Simulation summary

1. Ga2AlBP4 (Pm): PBEsol mass density 3.509 g/cm³, average nearest-neighbour interatomic distance 2.169 Å, lattice constant a 6.090 Å, length of lattice vector b 3.648 Å, cell length c 6.415 Å, conventional-cell β 90.03 °
2. La3LuO4Cl4 (I4mm): PBE mass density 5.752 g/cm³, average nearest-neighbour interatomic distance 2.574 Å, lattice constant a 5.745 Å, cell length c 13.95 Å, La–neighbour distance averaged over the 4 closest atoms 2.397 Å, Lu–neighbour distance averaged over the 4 closest atoms 2.216 Å